Compound & Symmetry & Case & Method & ρ [g/cm^3] & Mean nearest-neighbour (NN) spacing [Å] & Mean distance d$_{avg}$ of the 6 nearest atoms from the Lu site [Å] \\
\hline
LuGa2AlO6 & Cm & at 3 GPa & DFT-PBE & 6.177 & 1.879 & 2.213 \\